Simulation summary

| compound | symmetry | system | functional | remark | result |
|---|---|---|---|---|---|
| Te | P212121 | (010) surface, 4.2 Å film | PET-OMAD-S (machine-learned potential) | - | surface formation energy 0.10 J/m2 |
| Ru3CoNi2Al6 | Amm2 | neutral Ru vacancy (next to 8 Al, 1 Ni and 5 Ru), 24-atom cell | DFT-r2SCAN | - | mean outward relaxation of the nearest neighbours around the defect -0.007 angstrom; largest displacement magnitude among host-lattice atoms 0.046 angstrom |
| Ni-Cu-In compound Ni4CuIn | F-43m, cubic | neutral indium vacancy defect, periodic cell with 24 atoms | WC | not the ground state; doubtful | N(E) within ~0.4 eV of EF 1.065 states/eV per atom |
| Ca-Mg-Sc-In compound CaMgScIn | F-43m, cubic | zirconium substituting for scandium, 1 out of 8 | PET-OMat-S (machine-learned potential) | - | ΔE_sub 0.71 eV |
| (001)-oriented F2O4Pb2S surface | C2/c, monoclinic | 4.1 Å thick film | DFT-HSE06 | - | computed minimum direct band gap 6.016 eV |
| SrRuFeGe2 (strontium ruthenium iron germanide) | I-4m2, tetragonal | neutral ruthenium vacancy defect, 25-atom cell, chemical potentials of the pure elements | DFT (LDA) | doubtful: it includes the strain energy of another functional's geometry | ΔEf 1.00 eV |
| Sr2PdAg3Sb4 (strontium palladium silver antimonide) | P-4m2, tetragonal | nickel substituting for silver (5-fold site), Ni doping level: 16.7% | DFT-r2SCAN | - | a 4.722 angstrom; lattice parameter c 11.11 angstrom; average of the 5 shortest interatomic distances from the doping site 2.540 angstrom; change in cell volume per atom -2.945 % |
| Fe-Pt-Ni compound FePt3Ni2 | Cmmm, orthorhombic | neutral nickel vacancy defect (site 2 of 3), periodic cell with 36 atoms | HSE12s | doubtful: the cells may be in different spin or electronic states, so their differences needn't come from the stated change | N(E) within ~0.4 eV of EF 0.277 states/eV per atom; degree of spin polarisation around EF -26.64 %; net μ_spin per cell 43.98 μ_B; maximum spin magnetic moment on a single atom 3.868 μ_B |
| CsAu2P (cesium gold phosphide) | Cmcm, orthorhombic | (010) surface, 14.4 Å thick film | HSE12s | - | conduction band minimum below the vacuum level 1.83 eV |
| BiO2S3SbSr2 | Cm, monoclinic | - | BLYP | - | electron effective mass 0.39 m_e |
| Mg4Sc5Au | P4/mmm | - | DFT-PBEsol | - | N(E) within ~0.4 eV of EF 1.050 states/eV per atom |
| HfNb2Se6 (hafnium niobium selenide) | C2/m, monoclinic | two-dimensional crystal, layer number N = 1 | HSE06+D3(BJ) | - | computed Eg 0.00 eV |